Calculated properties

We ran DFT (r2SCAN) on the B20 CoSi(001) / 7 atomic planes of N-terminated rock-salt TiN(111) / B20 CoSi(001) junction (listed from the bottom up, matched at 5:12:5 surface cells, strained by up to 2.4%, each crystal's close-packed rows turned from the last one's by 7° then 7°) (remark: an idealized interface) and found that its TiN/CoSi interfacial spacing (CoSi on top) is 1.99 Å, its shortest N-Si contact at the top CoSi-on-TiN interface is 1.79 Å, its shortest N-Co contact at the top CoSi-on-TiN interface is 1.86 Å, its shortest Ti-Si contact at the top CoSi-on-TiN interface is 2.75 Å and its shortest Ti-Co contact at the top CoSi-on-TiN interface is 2.69 Å.
When the reaction Ru(EtCp)2 → C14H17Ru* + H* (by C-H scission; Ru(EtCp)2 = bis(ethylcyclopentadienyl)ruthenium) at a full inhibitor layer of butanethiol (bound by BuSH → C4H9S* + ½ H2; 5.9 per nm²), less one molecule per cell, on bare molybdenum(110) (1.54 nm² cell) is calculated with r²SCAN+rVV10 (remark: not checked against measurements; an unconfirmed saddle; the inhibitors move aside, over an unknown barrier), the transition-state energy relative to the separated reactants is 1.15 eV, the energy barrier with respect to the adsorbed state is 1.84 eV and the increase in TS energy caused by the inhibitor, relative to the uninhibited surface, each at its best site is 4.24 eV.
When Se-site N neighboring W-site Ta in 2H-tungsten diselenide (2H polytype, at the measured lattice, charge -1, Cs symmetry, local vibrational mode: the highest of 4) is calculated with DFT (r2SCAN), the harmonic vibrational frequency is 599 cm^-1 and the harmonic wavenumber after ¹⁴N → ¹⁵N isotopic substitution at the defect N atom is 580 cm^-1.
When the second intermediate in the aqueous cleavage of the W-O bond of WO2(OH)-OWO2OH (a cluster model of WO3) by HO2⁻ (keeping its O-O bond) (3 further explicit waters, etchant at 1 mol/L, a path on which the metal first binds the new group; at this point: with the bond whole and a new group other than water on the metal) is calculated with B3LYP-D4/C-PCM, the d(W–O) for the bond to the leaving group is 1.978 Å.
We ran hybrid DFT (HSE06) on Ta on Mg's site in rutile MgF2 (space group P42/mnm) and found that its distance between Ta and its nearest neighbor F in the +3 charge state is 1.92 Å, its Ta dopant offset from the lattice site at q = +3 is 0.50 Å, its distance between Ta and its nearest neighbor F in the +2 charge state is 1.93 Å, its Ta dopant offset from the lattice site at q = +2 is 0.00 Å, its distance between Ta and its nearest neighbor F in the +1 charge state is 2.04 Å and its Ta dopant offset from the lattice site at q = +1 is 0.01 Å.
We ran HSE06 on r²SCAN geometries on the 96 O atoms in InGaZnO₄ in the amorphous phase (defect-free, quenched sample 5) (remark: such values missed their lab check; a learned potential made the glass) and found that its overall mean magnitude of the ¹⁷O NMR quadrupolar coupling C_Q is 3.69 MHz, its mean absolute value of C_Q (e²qQ/h) for ¹⁷O at the 43 sites bound to 3 metal centres is 4.93 MHz and its mean absolute value of C_Q (e²qQ/h) for ¹⁷O at the 53 sites bound to 4 metal centres is 2.68 MHz.
We ran r²SCAN with semicore states on an O atom (bonded to 4 In at 2.22 to 2.29 Å) in amorphous phase of In-Ga-Zn-O with 10:1:1 cation stoichiometry (defect-free, quenched sample 3) (remark: such values missed their lab check; a learned potential made the glass) and found that its oxygen-17 quadrupolar coupling C_Q is -2.75 MHz.
We ran DFT (LDA) on Pca2_1 Hf₀.₅Zr₀.₅O₂:(Gd,Ti) with 6.25% Gd and 3.12% Ti on the cation sublattice and 1.56% charge-compensating V_O on the O sublattice (stress-free, one quasi-random Zr15Hf14Gd2TiO63 cell, uniform polarization reversal through the tetragonal structure) (remark: not checked against measurements) and found that its polarization switching barrier is 25.5 meV per formula unit, its reaction energy of polarization switching, E_final − E_initial, without dopant rearrangement is 2.2 meV per formula unit and its half the switched polarization along c is 50.3 μC/cm2.
We ran HSE06 ΔSCF on r²SCAN+rVV10 geometries on a C atom (in C4H12NSi; bonded to 3 H and C; one of 2 alike) of the adsorbed product of the step O-H* + SiH2(NEt2)2 → O-SiH2(NEt2)* + HNEt2 on hydroxyl-covered (0001) face of alpha-Al₂O₃ bearing 15.3 bridged OH groups per square nanometre (coverage 0.73 per nm²) (remark: not checked against measurements; the product may have lower forms) and found that its core-level C 1s binding-energy shift (relative to C bonded to 3 H and C in gaseous SiH2(NEt2)2) is -0.82 eV.
We ran vdW-DF2 on SiH4 adsorbed on bare NiAl(110) (coverage 1.08 per nm², intact) (remark: the same calculation in r2SCAN+rVV10 missed its lab check; partly dissociated, with a bond stretched by over 18%) and found that its energy of adsorption, negative when adsorption is favorable is 0.21 eV.
We ran r²SCAN+rVV10 on 2 W atoms clustered on an α-cristobalite SiO₂(101) surface having 4.9 single surface hydroxyls (one OH per Si) per nm² (remark: this method missed its lab check; reactions weren't searched for, so a lower one may exist) and found that its ΔE (surface-bond-breaking vs lowest-energy intact configuration) is -2.14 eV.
We ran DFT (r2SCAN) on an N dangling bond (backed by three Ga) with added H near the interface of SiO2 on the polar faces of Al0.25Ga0.75N (1.1 Å into the Al0.25Ga0.75N from interface 2, the N face, (000-1), of Al0.25Ga0.75N against SiO2) (remark: one site in one model; a lower structure may be missing; not checked against measurements) and found that its binding energy (positive if bound) relative to interstitial H 4.8 Å into the Al0.25Ga0.75N (Fermi level at the VBM of Al0.25Ga0.75N) is 2.10 eV, its binding energy (positive if bound) relative to interstitial H 4.8 Å into the Al0.25Ga0.75N (Fermi level at mid-gap of Al0.25Ga0.75N) is 3.52 eV and its binding energy (positive if bound) relative to interstitial H 4.8 Å into the Al0.25Ga0.75N (Fermi level at the CBM of Al0.25Ga0.75N) is 2.42 eV.